Relaxed structures from a DFT study of C on B's site next to Mg on B's site in BN (F-43m)

They can include metastable forms and reference structures, such as a clean host or a free molecule. Learned potentials proposed many of the starting structures, and made any amorphous part.

A periodic cell (B126CMgN128, charge -2), relaxed in HSE06:
256
Lattice="-7.1926 7.1926 7.1926 7.1926 -7.1926 7.1926 7.1926 7.1926 -7.1926" pbc="T T T"
N 6.159 6.161 -4.621
N 8.083 4.495 -4.488
N 4.503 8.087 -4.478
B 7.191 3.597 -3.597
B 5.369 5.36 -3.637
B 9.008 5.375 -3.559
N 8.091 2.694 -2.69
N 6.294 4.483 -2.702
N 4.471 6.26 -2.713
N 8.222 6.149 -2.55
N 6.099 8.212 -2.499
B 7.195 1.798 -1.799
B 5.398 3.595 -1.805
B 9.001 3.582 -1.786
B 3.586 5.383 -1.805
B 7.222 5.357 -1.769
B 5.31 7.157 -1.783
B 3.586 8.996 -1.775
B 1.799 10.79 -1.787
N 0.902 0.902 -0.903
N 8.094 0.898 -0.898
N 2.704 2.703 -0.914
N 6.299 2.693 -0.9
N 9.899 2.685 -0.89
N 4.495 4.49 -0.905
N 8.101 4.451 -0.859
N 2.689 6.29 -0.902
N 6.288 6.255 -0.885
N 4.431 8.052 -0.88
N 2.69 9.895 -0.887
B 5.628 8.755 -0.206
B 0 0.001 0.005
B 1.81 1.811 -0.014
B 5.403 1.8 -0.008
B 8.996 1.791 0.007
B 3.604 3.601 -0.01
B 7.201 3.578 0.016
B 1.799 5.401 -0.01
B 5.396 5.383 0.003
B 9.005 5.373 0.017
B 7.197 7.133 0.047
B 3.576 7.198 0.022
B 1.798 8.994 0.007
N 0.892 -0.889 0.897
N 4.496 -0.893 0.9
N -0.895 0.897 0.895
N 2.741 0.909 0.854
N 6.296 0.899 0.899
N 9.893 0.895 0.903
N 0.909 2.743 0.853
N 4.515 2.704 0.883
N 8.096 2.683 0.913
N -0.896 4.501 0.896
N 2.71 4.511 0.881
N 6.3 4.484 0.908
N 0.9 6.304 0.889
N 4.496 6.293 0.905
N 8.107 6.255 0.922
N 2.684 8.097 0.91
N 0.895 9.89 0.9
N 6.321 8.042 0.955
N 4.433 9.94 0.963
B 3.586 -1.79 1.809
B 1.826 0.048 1.77
B 5.391 0.002 1.799
B 8.99 -0.005 1.796
B 12.568 -0.034 1.779
B 0.043 1.833 1.769
B 3.617 1.816 1.779
B 7.194 1.791 1.804
B 10.801 1.792 1.81
B -1.783 3.592 1.809
B 1.818 3.621 1.78
B 5.403 3.598 1.797
B 8.997 3.586 1.808
B 0.01 5.403 1.789
B 3.605 5.404 1.794
B 7.197 5.378 1.812
B -1.794 7.193 1.799
B 1.799 7.202 1.798
B 5.391 7.192 1.816
B -0.001 8.992 1.796
B 3.601 9.023 1.795
B 1.792 10.798 1.809
B -0.034 12.57 1.781
N 1.061 1.066 2.53
N 4.493 -2.682 2.714
N 2.695 -0.888 2.704
N 6.291 -0.896 2.699
N 9.884 -0.905 2.691
N 4.499 0.903 2.694
N 8.092 0.895 2.7
N -0.886 2.703 2.702
N 2.766 2.745 2.657
N 6.296 2.694 2.701
N 9.893 2.694 2.705
N -2.693 4.498 2.701
N 0.911 4.528 2.665
N 4.516 4.51 2.693
N 8.095 4.485 2.708
N -0.896 6.301 2.692
N 2.704 6.305 2.691
N 6.3 6.286 2.709
N 0.896 8.095 2.698
N 4.495 8.095 2.704
N -0.904 9.885 2.692
N 2.68 9.893 2.718
B 3.603 -3.603 3.603
B 5.385 -1.795 3.6
B 8.986 -1.801 3.59
B 3.584 0.008 3.599
B 7.19 -0.002 3.595
B 10.788 -0.007 3.595
Mg 0.015 0.071 3.616
B -1.81 1.843 3.648
B 5.39 1.797 3.596
B 8.993 1.794 3.601
B 1.822 1.878 3.552
B -3.603 3.611 3.607
B 0.048 3.588 3.599
B 3.614 3.618 3.58
B 7.194 3.59 3.603
B -1.786 5.396 3.595
B 1.808 5.4 3.584
B 5.403 5.397 3.599
B -3.594 7.19 3.598
B 0.003 7.194 3.592
B 3.6 7.2 3.593
B 7.194 7.189 3.601
B -1.799 8.99 3.59
B 1.796 8.996 3.6
N 0.99 2.778 4.39
N 2.728 -2.729 4.508
N 6.291 -2.696 4.495
N 9.879 -2.706 4.488
N 4.494 -0.896 4.503
N 8.089 -0.898 4.49
N 2.692 0.903 4.491
N 6.292 0.896 4.494
N 9.887 0.898 4.497
N -2.727 2.74 4.508
N 4.496 2.698 4.491
N 8.093 2.694 4.499
N -4.502 4.504 4.501
N -0.892 4.511 4.485
N 2.723 4.523 4.482
N 6.295 4.491 4.499
N -2.694 6.296 4.494
N 0.902 6.3 4.488
N 4.504 6.301 4.495
N -4.494 8.09 4.495
N -0.896 8.093 4.49
N 2.698 8.093 4.497
N -2.699 9.885 4.488
B 1.783 3.582 5.338
B 7.193 -5.395 5.394
B 5.397 -3.6 5.395
B 8.987 -3.596 5.386
B 3.6 -1.802 5.405
B 7.191 -1.795 5.388
B 1.8 -0.02 5.404
B 5.389 0 5.395
B 8.99 0 5.394
B 3.58 1.794 5.386
B 7.191 1.793 5.392
B -1.798 3.633 5.39
B 5.39 3.589 5.39
B -3.596 5.398 5.403
B 0.004 5.395 5.387
B 3.598 5.399 5.381
B 7.192 5.391 5.399
B -5.393 7.193 5.398
B -1.791 7.194 5.389
B 1.798 7.192 5.388
B 5.398 7.192 5.394
B -3.591 8.991 5.388
B 3.603 8.986 5.396
C -0.463 1.508 5.85
N 6.295 -4.494 6.291
N 4.502 -2.701 6.302
N 8.09 -2.686 6.278
N 2.717 -0.896 6.332
N 6.293 -0.898 6.292
N 0.834 0.885 6.329
N 4.493 0.896 6.293
N 8.09 0.9 6.291
N 2.684 2.691 6.281
N 6.291 2.686 6.284
N -0.906 2.802 6.315
N -2.7 4.51 6.303
N 0.906 4.506 6.282
N 4.488 4.488 6.283
N 8.089 4.495 6.295
N -4.495 6.298 6.292
N -0.897 6.299 6.291
N 2.692 6.297 6.282
N 6.292 6.29 6.291
N -2.684 8.093 6.28
N 4.498 8.089 6.293
B 5.402 -5.4 7.198
B 3.607 -3.607 7.202
B 7.199 -3.58 7.177
B 5.399 -1.799 7.197
B 3.601 -0.003 7.203
B 7.194 0.003 7.189
B 1.77 1.807 7.177
B 5.389 1.792 7.185
B -3.588 3.589 7.231
B 0.005 3.626 7.193
B 3.58 3.586 7.176
B 7.187 3.584 7.183
B -5.401 5.403 7.204
B -1.8 5.399 7.197
B 1.794 5.392 7.176
B 5.384 5.383 7.181
B -3.581 7.199 7.179
B 0 7.191 7.191
B 3.587 7.186 7.18
N 4.504 -4.502 8.099
N 2.71 -2.711 8.105
N 4.502 -0.899 8.1
N 2.682 0.895 8.086
N 6.292 0.899 8.088
N 0.887 2.699 8.089
N 4.483 2.685 8.08
N -4.514 4.515 8.1
N -0.904 4.506 8.095
N 2.684 4.487 8.08
N 6.285 4.462 8.059
N 0.898 6.294 8.089
N 4.462 6.286 8.059
B 3.606 -1.803 8.998
B 1.798 -0.009 8.995
B -0.009 1.792 9
B 3.584 1.792 8.982
B -1.832 3.586 8.981
B 1.787 3.591 8.983
B 5.382 3.581 8.976
B -0.009 5.395 8.989
B 3.582 5.381 8.976
N 2.701 -0.903 9.895
N 0.902 0.893 9.896
N 4.491 0.898 9.885
N -0.903 2.696 9.891
N 2.683 2.685 9.884
N 0.893 4.494 9.886
N 4.458 4.454 9.876
B 1.798 -1.799 10.797
B -1.796 1.796 10.787
B 1.794 1.791 10.788
B -0.009 3.594 10.783
B 3.581 3.579 10.777
N 0.9 -0.9 11.692
N -0.894 0.897 11.69
N -2.689 2.689 11.691
N 0.896 2.695 11.685

A periodic cell (B126CMgN128, charge +1, net moment 1 μB), relaxed in DD-r2SCAN (22.4% exact exchange):
256
Lattice="-7.1836 7.1836 7.1836 7.1836 -7.1836 7.1836 7.1836 7.1836 -7.1836" pbc="T T T"
B 5.39 7.185 -5.387
N 6.288 6.285 -4.492
N 4.5 8.081 -4.481
B 5.39 5.386 -3.602
B 3.596 7.183 -3.592
B 3.591 10.773 -3.592
N 4.485 2.692 -2.693
N 6.302 4.472 -2.695
N 4.494 6.282 -2.695
N 8.084 6.282 -2.696
N 2.695 8.081 -2.695
B 3.583 1.795 -1.794
Mg 7.147 1.843 -1.759
B 10.785 1.816 -1.795
B 5.337 3.632 -1.81
B 9.039 3.608 -1.832
B 3.574 5.404 -1.806
B 7.188 5.386 -1.8
B 5.39 7.183 -1.799
B 3.593 8.98 -1.8
N 4.483 0.899 -0.895
N 2.69 2.697 -0.894
N 9.887 2.692 -0.903
N 0.898 4.495 -0.896
N 4.458 4.52 -0.886
N 8.082 4.472 -0.914
N 2.689 6.293 -0.899
N 6.287 6.281 -0.9
N 0.899 8.085 -0.899
N 4.492 8.08 -0.901
N 2.694 9.876 -0.9
N 8.21 0.771 -0.754
N 6.075 2.892 -0.688
B 10.785 -0.005 0.006
B 1.791 1.797 0.002
B 9.014 1.758 0.032
B 0 3.592 0
B 3.566 3.601 0.01
B 1.792 5.395 0.001
B 5.381 5.408 0.007
B 0.003 7.188 0
B 3.593 7.186 -0.008
B 1.798 8.982 -0.01
B 5.335 1.778 0.053
B 7.197 3.632 0.05
N 4.489 -0.899 0.898
N 8.085 -0.931 0.932
N 2.689 0.898 0.901
N 6.283 0.899 0.905
N 9.913 0.894 0.932
N 0.897 2.695 0.9
N 4.453 2.708 0.934
N 8.08 2.692 0.902
N 2.685 4.497 0.904
N 6.273 4.52 0.929
N 9.878 4.487 0.895
N 0.9 6.298 0.905
N 4.487 6.293 0.9
N 8.082 6.282 0.894
N -0.888 8.084 0.903
N 2.699 8.082 0.892
N 0.9 9.883 0.891
B 3.594 -1.794 1.794
B 1.792 0.003 1.793
B 5.385 -0.006 1.802
B 8.988 -0.01 1.809
B -0.002 1.797 1.796
B 3.57 1.789 1.817
B 7.181 1.795 1.804
B 10.791 1.792 1.81
B -1.793 3.59 1.794
B 1.788 3.592 1.802
B 5.377 3.601 1.821
B 8.986 3.592 1.801
B -0.001 5.38 1.789
B 3.59 5.39 1.798
B 7.193 5.404 1.813
B 1.814 7.186 1.791
B 5.396 7.186 1.794
B -0.001 9 1.786
B 3.613 8.965 1.774
B 1.789 10.79 1.771
B 0 12.587 1.776
N 8.082 -2.703 2.703
N 2.698 -0.892 2.69
N 6.285 -0.901 2.697
N 9.883 -0.903 2.701
N 0.896 0.897 2.694
N 4.487 0.898 2.698
N 8.082 0.897 2.695
N -0.897 2.694 2.694
N 2.685 2.695 2.703
N 6.281 2.697 2.697
N 9.879 2.693 2.696
N 0.897 4.491 2.696
N 4.483 4.497 2.702
N 8.081 4.491 2.695
N -0.893 6.268 2.666
N 2.693 6.292 2.694
N 6.286 6.293 2.698
N 0.937 8.127 2.718
N 4.495 8.082 2.688
N 2.705 9.849 2.683
N -0.894 9.875 2.684
N -2.691 11.67 2.693
N 0.904 11.703 2.657
B 0.035 10.792 3.532
B 3.617 -3.577 3.598
B 7.187 -3.594 3.596
B 1.806 -1.781 3.581
B 5.393 -1.793 3.595
B 8.978 -1.798 3.593
B 0 0 3.591
B 3.594 0.003 3.595
B 7.183 0 3.593
B -1.792 1.795 3.595
B 1.789 1.795 3.598
B 5.385 1.797 3.596
B 8.98 1.796 3.591
B -0.002 3.591 3.594
B 3.585 3.592 3.599
B 7.182 3.595 3.595
B -1.803 5.377 3.587
B 1.791 5.388 3.596
B 5.386 5.395 3.595
B 8.978 5.386 3.593
B -0.035 7.162 3.594
B 3.596 7.186 3.573
B -1.828 8.941 3.557
C 1.831 9.018 3.556
N 1.072 9.966 4.315
N -1.043 7.955 4.361
N 4.497 -4.484 4.487
N 8.082 -4.49 4.492
N 2.73 -2.665 4.484
N 6.288 -2.692 4.491
N 9.876 -2.693 4.49
N 4.499 -0.89 4.491
N 8.082 -0.896 4.49
N -0.895 0.896 4.491
N 2.693 0.897 4.492
N 6.287 0.901 4.49
N -2.693 2.693 4.49
N 0.895 2.694 4.492
N 4.488 2.695 4.491
N 8.079 2.694 4.489
N -0.9 4.488 4.489
N 2.691 4.491 4.491
N 6.283 4.495 4.489
N 9.868 4.481 4.489
N -2.729 6.252 4.486
N 0.892 6.29 4.495
N 4.482 6.298 4.487
N 2.669 8.127 4.451
B 7.186 -5.385 5.388
B 5.397 -3.586 5.391
B 8.976 -3.589 5.389
B 3.611 -1.78 5.387
B 7.185 -1.792 5.389
B 1.797 0 5.388
B 5.393 0.006 5.389
B 8.976 0.005 5.383
B 0 1.795 5.388
B 3.591 1.797 5.39
B 7.183 1.798 5.385
B -1.797 3.59 5.387
B 1.794 3.591 5.39
B 5.388 3.592 5.387
B 8.976 3.59 5.384
B -3.606 5.373 5.384
B -0.005 5.384 5.392
B 3.599 5.38 5.389
B 7.182 5.392 5.386
B -1.825 7.15 5.357
B -5.389 7.184 5.388
B 1.793 7.162 5.422
B 5.388 7.188 5.385
N 8.081 -6.283 6.284
N 6.288 -4.489 6.284
N 4.496 -2.691 6.285
N 2.696 -0.899 6.283
N 6.29 -0.894 6.288
N 0.896 0.896 6.283
N 4.492 0.899 6.287
N -0.898 2.692 6.285
N 2.693 2.694 6.284
N 6.287 2.695 6.283
N -2.696 4.485 6.286
N 0.898 4.488 6.288
N 4.495 4.487 6.282
N 8.08 4.492 6.283
N -4.493 6.283 6.286
N -0.898 6.282 6.285
N 2.721 6.268 6.28
N 6.283 6.29 6.281
N 4.484 8.084 6.276
B 7.182 -7.178 7.178
B 5.388 -5.384 7.182
B 3.6 -3.591 7.185
B 1.805 -1.798 7.181
B 5.392 -1.795 7.183
B 0.003 0 7.181
B 3.591 0.001 7.181
B -1.791 1.794 7.178
B 1.793 1.795 7.179
B 5.389 1.799 7.183
B -3.589 3.59 7.177
B 0 3.59 7.184
B 3.593 3.59 7.181
B 7.18 3.598 7.174
B -5.391 5.391 7.178
B -1.795 5.385 7.182
B 1.801 5.377 7.191
B 5.388 5.388 7.179
B 0.031 7.15 7.213
B -3.599 7.178 7.186
N 6.284 -6.284 8.079
N 4.494 -4.49 8.082
N 6.289 -2.697 8.076
N 4.489 -0.9 8.075
N -0.895 0.896 8.079
N 2.685 0.897 8.071
N -2.692 2.691 8.079
N 0.898 2.693 8.081
N 4.489 2.694 8.077
N -4.486 4.486 8.08
N -0.899 4.485 8.083
N 2.699 4.485 8.083
N 6.286 4.493 8.075
N -6.287 6.294 8.072
N 4.496 6.283 8.082
B 3.592 -1.798 8.977
B 1.796 0 8.975
B 5.381 -0.005 8.969
B 0.004 1.796 8.978
B 3.578 1.792 8.964
B -1.79 3.59 8.976
B 1.796 3.589 8.981
B 5.386 3.593 8.971
B 0.003 5.373 8.993
B 3.594 5.386 8.979
N 4.455 0.894 9.842
N 4.488 -2.699 9.872
N 2.686 -0.903 9.872
N 0.899 0.898 9.876
N -0.896 2.693 9.877
N 2.692 2.693 9.875
N -2.692 4.486 9.873
B 0.004 0.005 10.778
B 3.579 -0.01 10.766
B -1.786 1.798 10.773
B 1.796 1.796 10.775
B 3.586 3.592 10.769
N 0.898 -0.896 11.673
N -0.897 0.902 11.673
N 2.692 0.897 11.673

A periodic cell (B126CMgN128), relaxed in DD-r2SCAN (22.4% exact exchange):
256
Lattice="-7.1836 7.1836 7.1836 7.1836 -7.1836 7.1836 7.1836 7.1836 -7.1836" pbc="T T T"
B 7.185 5.404 -5.405
B 5.391 7.183 -5.385
N 6.289 6.286 -4.491
N 4.501 8.08 -4.48
B 3.594 3.586 -3.587
B 5.395 5.379 -3.591
B 3.599 7.18 -3.587
N 4.485 2.689 -2.691
N 2.692 4.49 -2.691
N 6.303 4.476 -2.694
N 4.494 6.283 -2.692
N 2.695 8.081 -2.693
N 4.49 9.876 -2.693
B 3.591 1.795 -1.794
Mg 7.166 1.806 -1.779
B 10.78 1.817 -1.794
B 1.797 3.593 -1.793
B 5.356 3.616 -1.756
B 9.028 3.61 -1.827
B 3.579 5.4 -1.791
B 7.188 5.38 -1.801
B 5.391 7.18 -1.797
B 3.593 8.978 -1.799
N 4.483 0.901 -0.899
N 2.689 2.697 -0.894
N 9.885 2.692 -0.902
N 0.898 4.494 -0.894
N 4.452 4.528 -0.892
N 8.081 4.476 -0.915
N 2.684 6.297 -0.897
N 6.287 6.283 -0.899
N 0.897 8.086 -0.898
N 4.491 8.081 -0.9
N 2.693 9.877 -0.9
N 8.224 0.756 -0.752
N 6.13 2.846 -0.742
B 3.592 0.005 -0.003
B 7.214 -0.027 0.031
B 10.785 -0.006 0.009
B 1.795 1.799 0.001
B 5.355 1.832 0.032
B 9.004 1.758 0.033
B 0.001 3.591 -0.001
B 3.577 3.602 0.011
B 7.143 3.616 0.031
B 1.794 5.396 0.003
B 5.379 5.398 0.008
B 8.978 5.379 -0.008
B 0.002 7.189 0.002
B 3.592 7.185 -0.005
B 7.184 7.18 -0.004
B 1.796 8.983 -0.008
N 0.897 -0.888 0.888
N 4.49 -0.897 0.897
N 8.087 -0.934 0.935
N 11.681 -0.902 0.901
N 2.69 0.901 0.9
N 6.286 0.901 0.904
N 9.914 0.892 0.935
N 0.896 2.696 0.899
N 4.449 2.702 0.939
N 8.078 2.689 0.902
N 2.683 4.499 0.906
N 6.279 4.528 0.936
N 9.875 4.485 0.893
N 0.898 6.298 0.906
N 4.485 6.295 0.903
N 8.079 6.283 0.893
N -0.89 8.084 0.904
N 2.698 8.084 0.893
N 0.9 9.884 0.892
B 3.596 -1.789 1.791
B 7.188 -1.81 1.811
B 10.78 -1.801 1.801
B 1.796 0.007 1.791
B 5.39 0.005 1.795
B 8.989 -0.011 1.812
B -0.001 1.798 1.796
B 3.576 1.803 1.811
B 7.182 1.795 1.796
B 10.789 1.79 1.811
B 1.79 3.594 1.802
B 5.376 3.602 1.81
B 8.974 3.586 1.794
B -0.003 5.378 1.787
B 3.589 5.391 1.798
B 7.178 5.4 1.808
B 1.812 7.187 1.793
B 5.393 7.185 1.795
B -0.003 9.001 1.79
B 3.613 8.966 1.775
B 1.788 10.793 1.772
N 8.082 -2.704 2.705
N 2.699 -0.89 2.688
N 6.286 -0.9 2.698
N 9.885 -0.905 2.704
N 0.896 0.899 2.694
N 4.488 0.901 2.698
N 8.083 0.895 2.698
N -0.898 2.694 2.694
N 2.681 2.696 2.706
N 6.281 2.697 2.698
N 9.878 2.691 2.696
N 0.895 4.491 2.696
N 4.481 4.499 2.704
N 8.078 4.49 2.695
N -0.895 6.261 2.661
N 2.691 6.293 2.696
N 6.285 6.297 2.703
N 0.936 8.127 2.716
N 4.494 8.084 2.689
N -0.894 9.875 2.686
N 2.707 9.85 2.68
N -2.689 11.669 2.696
N 0.904 11.704 2.657
B 0.031 10.794 3.543
B 3.615 -3.575 3.599
B 7.188 -3.595 3.597
B 1.806 -1.779 3.581
B 5.394 -1.79 3.594
B 8.982 -1.801 3.598
B 0.002 0 3.591
B 3.596 0.007 3.592
B 7.185 0 3.593
B -1.792 1.794 3.596
B 1.79 1.798 3.597
B 5.386 1.799 3.592
B 8.979 1.794 3.591
B -0.003 3.592 3.594
B 3.585 3.594 3.597
B 7.18 3.593 3.59
B 10.771 3.587 3.59
B -1.807 5.377 3.586
B 1.789 5.389 3.598
B 5.384 5.396 3.593
B 8.973 5.383 3.589
B -0.043 7.156 3.591
B 3.594 7.187 3.575
B -1.83 8.941 3.567
C 1.831 9.022 3.556
N -1.045 7.939 4.347
N 1.077 9.966 4.31
N 4.496 -4.483 4.488
N 8.081 -4.491 4.493
N 2.73 -2.663 4.483
N 6.288 -2.692 4.492
N 0.902 -0.898 4.485
N 4.5 -0.888 4.491
N 8.082 -0.897 4.492
N -0.895 0.897 4.491
N 2.694 0.899 4.491
N 6.287 0.901 4.491
N 0.894 2.694 4.493
N 4.488 2.696 4.491
N 8.078 2.693 4.49
N -0.902 4.488 4.489
N 2.691 4.491 4.492
N 6.282 4.494 4.49
N 9.866 4.479 4.489
N -2.732 6.25 4.484
N 0.892 6.286 4.496
N 4.481 6.298 4.489
N 8.079 6.287 4.489
N 2.671 8.127 4.451
B 7.185 -5.386 5.388
B 5.395 -3.585 5.391
B 3.609 -1.779 5.386
B 7.186 -1.792 5.39
B 1.797 0 5.386
B 5.393 0.007 5.388
B 8.977 0.005 5.387
B -0.001 1.795 5.388
B 3.591 1.798 5.388
B 7.182 1.798 5.385
B -1.798 3.591 5.387
B 1.793 3.592 5.39
B 5.388 3.591 5.387
B 8.974 3.589 5.383
B -3.607 5.374 5.383
B -0.007 5.386 5.394
B 3.6 5.378 5.391
B 7.181 5.391 5.385
B -1.828 7.157 5.357
B 1.796 7.156 5.43
B 5.386 7.189 5.386
N 8.08 -6.283 6.284
N 6.286 -4.489 6.285
N 4.495 -2.691 6.285
N 2.695 -0.898 6.282
N 6.289 -0.894 6.289
N 0.896 0.897 6.282
N 4.492 0.9 6.287
N -0.899 2.693 6.286
N 2.693 2.694 6.285
N 6.286 2.695 6.284
N -2.697 4.486 6.286
N 0.898 4.488 6.289
N 4.496 4.485 6.283
N 8.079 4.492 6.283
N -4.494 6.283 6.285
N -0.898 6.282 6.285
N 2.727 6.261 6.282
N 6.282 6.29 6.282
N 4.483 8.084 6.277
B 7.183 -7.177 7.178
B 5.387 -5.385 7.183
B 3.594 -3.592 7.185
B 5.389 -1.796 7.182
B 3.588 0 7.18
B -1.792 1.793 7.179
B 1.792 1.794 7.179
B 5.388 1.799 7.184
B -3.589 3.591 7.177
B 0 3.591 7.185
B 3.594 3.589 7.183
B 7.18 3.598 7.176
B -5.39 5.393 7.177
B -1.794 5.39 7.182
B 1.801 5.377 7.194
B 5.389 5.387 7.182
N 6.284 -6.284 8.079
N 4.493 -4.491 8.082
N 6.288 -2.699 8.075
N 4.486 -0.902 8.074
N -0.897 0.897 8.08
N 2.683 0.897 8.07
N -2.692 2.692 8.079
N 0.897 2.693 8.081
N 4.489 2.693 8.078
N -4.485 4.488 8.079
N -0.898 4.486 8.084
N 2.7 4.483 8.086
N 6.286 4.493 8.076
B 5.388 -3.594 8.977
B 3.586 -1.801 8.974
B 1.791 -0.004 8.972
B 5.378 -0.006 8.97
B 0.002 1.795 8.978
B 3.576 1.79 8.966
B -1.79 3.591 8.976
B 1.797 3.587 8.984
B 5.386 3.592 8.977
N 4.452 0.892 9.841
N 4.485 -2.701 9.871
N 2.683 -0.905 9.87
N 0.897 0.897 9.876
N -0.897 2.693 9.878
N 2.691 2.691 9.877
N -2.692 4.488 9.873
B 0 0.005 10.778
B 3.576 -0.011 10.766
B -1.788 1.799 10.774
B 1.796 1.794 10.775
N -0.898 0.903 11.674
N 2.689 0.895 11.671
B 1.795 0 12.57
